[PBE] Ta3Mo2CrN6 (P3m1) (remark: doubtful: it includes the strain energy of another functional's geometry): energy of formation = -0.66 eV/atom
[PBE] Co4GeP8 (I4_1/a): energy of formation = -0.20 eV/atom
[PBEsol] Ba3AlPO7 (P6_3mc) (remark: doubtful: it includes the strain energy of another functional's geometry): energy of formation = -2.87 eV/atom
[PBE] Sr2SnS4 (Ama2): energy of formation = -1.41 eV/atom
[MACE-MPA-0 (machine-learned potential)] Co2Cu3Al3 (P-6m2): energy of formation = -0.17 eV/atom
[SevenNet-0 (machine-learned potential)] Ga5AlPAs5 (P3m1): energy of formation = -0.38 eV/atom
[MACE-MPA-0 (machine-learned potential)] BiSbTe3 (Pnma) (remark: doubtful: it relaxed to a cell whose proportions differ from the given one's by over 8%): energy of formation = -0.18 eV/atom
[SevenNet-0 (machine-learned potential)] Li3AgO3 (P4_2/mnm): energy of formation = -1.31 eV/atom
[MACE-MPA-0 (machine-learned potential)] NaLaSn2O6 (Pmm2): energy of formation = -2.24 eV/atom
[PET-MAD-S 1.6 (machine-learned potential)] Ge2BiSb3Te8 (R3m): energy of formation = 0.03 eV/atom
[PBE+U] Mg3Co3MnO8 (R-3m): energy of formation = -2.14 eV/atom
[PET-OMat-S (machine-learned potential)] α-sodium disulfide: energy of formation = -0.84 eV/atom; vs measured: formation enthalpy -397 kJ/mol for Na2S2, or -1.029 eV/atom (298 K)
[PBEsol] Bi2Sc4InGaN8 (Cmmm): energy of formation = -0.70 eV/atom
[PBEsol] Ba2AlSbO6 (P4/mmm): energy of formation = -2.50 eV/atom
[AM05] CuAuSn6Bi2 (C2) (remark: doubtful: it includes the strain energy of another functional's geometry): energy of formation = -0.03 eV/atom
[r2SCAN+rVV10] MgAg2Cd (Fm-3m) (remark: doubtful: it includes the strain energy of another functional's geometry): energy of formation = -0.15 eV/atom